DFT results

| compound | symmetry | theory | remark | PdF4–PtF4 mixing energy (I41md endmembers as reference) [meV atom⁻¹] |
|---|---|---|---|---|
| PtPdF8 | Imm2 | BLYP | doubtful: the cell and its end members may not have kept one structure | -13.75 |